First-principles data

PBEsol on rescaled r2SCAN geometries run on NV₂ [P3̄1m], C interstitial (Cᵢ), a further low-energy position, kick-out configuration with C in place of N and host N off its regular sites, C neighboring 6 V and lying 0.01 Å off the closest ideal N site (remark: not checked against measurements; the lowest interstitial has a host atom off its site, which may take a high barrier to reach) finished: E − E_ref (no ZPE, ref. = most stable site in r2SCAN, with C adjacent to 6 V + 1 N and host N moved off-lattice) = 0.08 eV
HSE06 run on wurtzite OZn [P6₃mc], Cu-Na pair (Cu_Zn–Na_Zn), most stable configuration of each charge state (remark: not checked against measurements) finished: lowest diagonal component of the elastic dipole tensor in its principal axes, for charge state -1 and a Fermi level at the valence band edge (positive if it swells the crystal) = 2.8 eV, middle of the three eigenvalues of the elastic dipole P, charge state q = -1, Fermi level pinned at the VBM, P > 0 for expansion = 4.6 eV, largest principal value of the elastic dipole tensor in charge state -1 with the Fermi level at the VBM (positive for lattice expansion) = 4.9 eV
PBEsol at r2SCAN's lattice run on monoclinic O₂Zr, Ti-O pair (Ti_Zr–Oᵢ), charge +1, C1 symmetry, local vibrational mode: the only one, mainly a stretch of O-O (remark: its lab check passed, but had no case like this) finished: harmonic vibrational wavenumber = 979 cm-1
rev-vdW-DF2 run on SiH₃CH₃ adsorbate on the Si-terminated (011) surface of PtSi (axis setting b < a < c) precovered with 15.8 Si atoms per nm², 1.58 nm² surface supercell (remark: the search may have missed a lower arrangement of the layer) finished: q_ads (Bader) = -0.03 e, adsorption-induced work function change = -0.05 eV, maximum harmonic vibrational wavenumber of the adsorbate = 3018 cm-1
optB86b-vdW on r2SCAN geometries run on AlRh [Pm3̄m], vacancy-mediated migration of Sc, replacing rhodium, with a rhodium-site vacancy as its partner (remark: not checked against measurements; an upper bound; activation energies built on it missed their lab check) finished: barrier to long-range 3D migration = 3.57 eV, highest saddle-point energy for solute jumps, relative to the most stable solute–vacancy pair = 1.80 eV
HSE06 on r2SCAN+rVV10 geometries run on wurtzite BeO alloyed with Zn at 50% of the cation sites, fully relaxed, one Be₂₄Zn₂₄O₄₈ SQS, uniform switching through the layered hexagonal (P6_3/mmc) structure finished: theoretical bandgap energy (at the transition state) = 4.14 eV
ωB97M-V/SMD//B3LYP-D4 with 12 explicit outer waters run on [Hf(C₆H₅O₃)(OH)₅]2- in aqueous media, octahedral, singlet, ligand bound by 1 phenolic O; ligand, in any protonation state: maltolate finished: net IAO charge on the outer-sphere waters = -0.73 e
rev-vdW-DF2 run on OH-terminated α-cristobalite SiO₂(101) with 4.9 single Si-OH groups per nm², band of the bend of OH bonded to Si (the highest in wavenumber of 4 such; one mode per cell) at the reacting site after the step O-Ru(C5H5)* + HCOOH → O-Ru(O2CH)* + CpH (earlier: RuCp2 binds at O-H and loses Cp as CpH), 1.6 nm² supercell (remark: not checked against measurements; the product may have lower forms) finished: IR intensity per cell with the field normal to the surface = 8.6 km/mol
HSE06 ΔSCF on r2SCAN+rVV10 geometries run on clean (110) surface of GaAs, O atom (bonded to 2 H, and to Ga of the surface) of intact adsorbed H2O, coverage 0.74 × 10¹⁴ cm⁻² (remark: not checked against measurements) finished: O 1s binding energy shift relative to O bonded to 2 H in gas-phase H₂O = -1.33 eV
LC-ωPBE-D3(BJ)/SMD//B3LYP-D4 run on aqueous-phase oxidation of the germanium–silicon bond in GeH₂(OH)-SiH₃ (a model cluster for SiGe) using H₂O₂ as the oxidant along with NH₃, extra explicit H2O: 3, etchant: 1 M and preassociated, oxidation: multistep (remark: this method missed its lab check) finished: Gibbs free energy of the reactant complex relative to the separated reactants at 25 °C = 23.6 kJ mol⁻¹, Gibbs free energy change at 25 °C from the separated reactants to transition state 1 (Si-O bond-forming step) = 56.1 kJ mol⁻¹, ΔG (separated reactants → intermediate, bond uncleaved, T = 25 °C) = 47.4 kJ mol⁻¹, Gibbs energy of the second transition state relative to the separated reactants (Ge-O forms, Ge-Si breaks, O-O breaks and 2 H transfers, 25 °C) = 100.9 kJ/mol, Gibbs free energy of the product complex relative to the separated reactants at 25 °C = -417.7 kJ mol⁻¹
PBEsol on r2SCAN geometries run on WC [P-6m2], Ir migration by the vacancy mechanism, on W's site, paired with a vacancy of W (remark: not checked against measurements) finished: solute–vacancy binding energy (positive = attractive) = 0.65 eV
PBE0-D3(BJ) on r2SCAN+rVV10 geometries run on Si₃₆O₇₅H₆ model of amorphous SiO₂ with a 1:6 OH-to-Si ratio, reaction Si-OH + HBr → Si-Br + H2O of one molecule with one Si-OH bond, one 1.62 Å bond chosen for a low-energy saddle point, first coordination shell 4 O around the attacked Si and 1 H + 1 Si around the leaving O, whose bond angle is 124° (remark: the glass is a bond-switching model) finished: theoretical zone-center band gap of the bare supercell before adding the molecule = 8.32 eV, theoretical Γ-point band gap of the supercell in the pre-reaction complex = 7.66 eV, theoretical Γ-point band gap of the cell at the transition state = 6.45 eV, theoretical Γ–Γ gap of the periodic cell in the product configuration = 7.67 eV
r2SCAN run on InGaZnO₄ in the amorphous state, O atom (bonded to 2 In, 1 Ga and 1 Zn; 2.52 Å from the defect) at an O vacancy holding one H (charge -1; as H on metal; the missing O was bonded to 1 In, 2 Ga and 1 Zn; nearest metals Ga at 1.5 Å, Zn at 1.7 Å, In at 2.4 Å, Ga at 2.5 Å and Ga at 2.9 Å) (remark: such values missed their lab check; a learned potential made the glass; it may ionize in a larger cell; metals trap two of the electrons, and in HSE06 such forms are almost never as stable as charge +1; the sign means little, as η is near 1) finished: nuclear quadrupole coupling constant C_Q of ¹⁷O = -4.01 MHz, quadrupole asymmetry parameter η = 0.93
r2SCAN run on Si dangling bond (backed by three Si) with added SH near the interface of SiO2 on Si0.75Ge0.25(001) strained to Si, distance from interface 2 into the Si₀.₇₅Ge₀.₂₅: 0.8 Å (remark: one site in one model; its depth differs with its charge; this method missed its lab check) finished: r(S-H) at charge 0 = 1.343 angstrom, harmonic S–H stretching wavenumber in charge state 0 = 2671 cm-1, anharmonic S-H stretch LVM frequency, charge state 0 = 2574 cm-1, harmonic ω(S-D) at charge state 0 = 1918 cm-1, S-D stretch frequency including anharmonicity, defect charge 0 = 1867 cm-1
r2SCAN run on Nb4N3 [I4/mmm], B trapped at a vacancy of Nb, the lowest of the inequivalent Nb sites, B next to 5 Nb, including the vacancy's formation, B taken from B2H6 with release of H2, removed Nb referred to the pure element (remark: not checked against measurements; a site further from the vacancy may bind it more) finished: E_sol (no ZPE) = 0.95 eV, ZPE-corrected solution energy = 0.62 eV
PBE0-D3(BJ)/SMD//B3LYP-D4 run on water attack on cluster-modeled InAs (In(OH)₂(H₂O)-AsH₂) with In-As bond rupture in aqueous solution, hydrolytic cleavage in neat water with 6 additional explicit waters (remark: this method missed its lab check; the metal has fewer neighbors than in many solids, so may react far more easily than its film; the metal may hold too few waters; ωB97M-V's barriers on metals are below measured ones) finished: activation free energy at 25 °C (largest rise from the reactants or any earlier minimum) = 87.3 kJ mol⁻¹, lg(k/s⁻¹) per bond from Eyring theory in pure H2O at 25 °C = -2.5
HSE06 on r2SCAN geometries run on MgZnO₂ in space group Pmc2₁ doped to 1.3×10²¹ cm⁻³ with Ta on the Zn sublattice (6.25% of sites), ordered alloy, neutral dopants (periodic supercell), pristine r2SCAN lattice, site symmetry C_s, spin-orbit coupling excluded (remark: not checked against measurements; another form is close in energy, and other methods may prefer it; its carriers are neither clearly free nor bound) finished: theoretical mean energy of the in-gap dopant band (VBM = 0) = 3.09 eV, theoretical offset from the valence band maximum to the bottom of the in-gap dopant band = 2.78 eV, theoretical top of the impurity band in the band gap, measured from the valence band maximum = 3.15 eV, degree of filling of the impurity band in the forbidden gap = 100 %, dopant (Ta) contribution to the in-gap defect band = 4 %, percentage of the dopant-induced band in the gap residing on the atoms next to tantalum = 2 %
ωB97M-V/SMD//B3LYP-D4 run on third intermediate in the aqueous cleavage of the Si-O bond of Si(NH2)(OH)2-OSiH3 (a cluster model of silicon oxynitride) by two HF, 3 further explicit waters, etchant at 1 mol/L, its parts already together, associative path; at this point: adduct finished: Si(central)–O(leaving) Wiberg index = 0.40, IAO charge on the central Si atom = 1.90 e, IAO partial charge of the leaving oxygen atom = -0.84 e
PBEsol on r2SCAN+rVV10 geometries run on a shorted capacitor of polar (Pca21) HfO2 (001) between Mo(110) electrodes, 8 cation planes thick, bcc Mo strained to fit the film, abrupt single-domain model, polarization counted from cubic fluorite, with 1 O removed for each outermost cation at its top interface, at the bottom electrode (remark: the same calculation in r2SCAN+rVV10 missed its lab check; includes any change in the interface's bonding) finished: Φ_n(P away from electrode) − Φ_n(P toward electrode) = -0.64 eV
RPBE on rescaled r2SCAN geometries run on TiAl3 [I4/mmm], P trapped at a vacancy of Al, the lowest of the inequivalent Al sites, P next to 4 Ti and 8 Al, including the vacancy's formation, P taken from PH3 with release of H2, removed Al referred to the pure element (remark: not checked against measurements) finished: E_sol (no ZPE) = -0.26 eV, ZPE-corrected solution energy (ZPE from r2SCAN) = -0.44 eV
HSE06 run on zircon (O₄SiZr), H-H pair (Hᵢ–Hᵢ), charge +1, spin 1/2, about C1 symmetry, nucleus: H with 1 O at 0.99 Å, part of the defect, 2.91 Å from the atom with the most spin (remark: this charge is never the stable one) finished: ¹H HFC A_xx (principal value of smallest magnitude) = 0.54 MHz, ¹H A-tensor principal component of second-largest magnitude = 0.66 MHz, largest-magnitude principal value of the ¹H hyperfine tensor = 8.22 MHz
RPBE on r2SCAN geometries run on HfN [Fm3̄m], migration of the vanadium interstitial (remark: not checked against measurements) finished: barrier to long-range 3D migration = 0.86 eV, solution energy at the highest saddle point, relative to bulk V = 9.04 eV
optB86b-vdW run on polar α-In₂Se₃-type monolayer Al₂Te₃ covered with a monolayer of InSe, 1×1-on-1×1 heterostructure, misfit strain in the polar layer, its tetrahedral side in contact, its dipole directed toward InSe (remark: not checked against measurements; rough, as the gap is nearly or fully closed; sensitive to the choice of valence shells) finished: interlayer cohesive energy = 19.33 meV/Å^2, van der Waals gap (distance between facing atomic planes) = 3.220 angstrom
HSE06 run on diamond-cubic Ge, vanadium interstitial, at the measured lattice, charge +1, spin 2, about Td symmetry, nucleus: Ge with 4 Ge at 2.43 to 2.51 Å and 1 V at 2.57 Å, 2.57 Å from the atom with the most spin, mean of 4 alike (remark: a mean over unlike nuclei or directions; the isotropic part lacks core polarization) finished: germanium-73 hyperfine tensor eigenvalue closest to zero = 4.36 MHz, ⁷³Ge A-tensor principal component (second largest in magnitude) = 4.36 MHz, ⁷³Ge A-tensor eigenvalue of largest magnitude = 4.93 MHz